InAlGa3PAs4 [Cm, No. 8] by PBEsol0 => enthalpy of mixing ΔH_mix from the Cm end members InAl4PAs4 and InGa4PAs4 -2.001 meV/atom